gas-phase dissociation GeCl3(StBu)⁺ → GeCl3 + StBu⁺ (rearranged) / ωB97M-V//ωB97X-D3(BJ) (remark: not checked against measurements) / reaction energy for dissociation at 0 K 0.27 eV
gas-phase dissociation Nb(vinyl)F4⁻ → NbF4 + C2H3⁻ / ωB97M-V//ωB97X-D3(BJ) (remark: not checked against measurements) / reaction energy for dissociation at 0 K 3.81 eV
the gas-phase dissociation COF2⁻ → FCO + F⁻ / ωB97M-V//ωB97X-D3(BJ) (remark: not checked against measurements) / reaction energy for dissociation at 0 K 1.92 eV
NH<sub>2</sub>⁻ + MoF<sub>4</sub> fragmentation channel of gas-phase MoF<sub>4</sub>(NH<sub>2</sub>)⁻ / ωB97M-V//ωB97X-D3(BJ) (remark: not checked against measurements) / reaction energy for dissociation at 0 K 4.85 eV
unimolecular decomposition of gaseous Te(OH)⁻ to OH and the atomic anion Te⁻ / ωB97M-V//ωB97X-D3(BJ) (remark: not checked against measurements) / reaction energy for dissociation at 0 K 2.48 eV
the gas-phase dissociation C2H5I⁻ (in loosely held pieces) → CH3CHI + H⁻, parent molecule: iodoethane / ωB97M-V//ωB97X-D3(BJ) (remark: not checked against measurements) / reaction energy for dissociation at 0 K 4.21 eV
the gas-phase dissociation HCHO⁺ → HCO + H⁺ / ωB97M-V//ωB97X-D3(BJ) (remark: not checked against measurements) / reaction energy for dissociation at 0 K 6.41 eV
Rh(NH<sub>2</sub>)⁻ + F dissociation channel of isolated RhF(NH<sub>2</sub>)⁻ / ωB97M-V//ωB97X-D3(BJ) (remark: not checked against measurements; spin-contaminated) / reaction energy for dissociation at 0 K 5.47 eV